Calculated properties

Compound & Space group & System & Method & Remark & Result \\
\hline
InGaZnO₄ in the amorphous phase & - & O atom (bonded to 1 In, 1 Ga and 1 Zn at 1.92 to 2.10 Å), defect-free, quenched sample 8 & LAK on r2SCAN geometries & such values missed their lab check; a learned potential made the glass & ¹⁷O quadrupole coupling C_Q (eQV_zz/h) 3.69 MHz \\
Si & Fd-3m & Shockley partial with its Burgers vector at 90° to the dislocation line, Burgers vector 1/6⟨112⟩, line along ⟨110⟩, glide plane (111), core structure: glide set, with the single-period reconstruction, dipole array with cores 19 Å apart & DFT (r2SCAN) & the same calculation in HSE06 missed its lab check & HOMO position above bulk E_v, bulk bandgap 0.77 eV 0.08 eV; lowest unoccupied level relative to the bulk VBM (bulk band gap 0.77 eV) 0.59 eV \\